Q: What does DFT-PBE give for CoPtAl2 (P4/mmm)?
A: The mean atomic volume is 13 Å3/atom.

Task: estimate the DFT-PBEsol result for AgInBi (Imm2) (+2% uniaxial strain along [010]).
Answer: mean atomic volume 24 Å3/atom

Q: What does PET-MAD-S 1.6+D3(BJ) (machine-learned potential) give for ordered In0.5Ga0.5S (#186)?
A: The mean atomic volume is 24 Å3/atom.

Q: What does DFT-r2SCAN give for HfSnO4 (P4/mmm) (at 12 GPa)?
A: The mean atomic volume is 10 Å3/atom.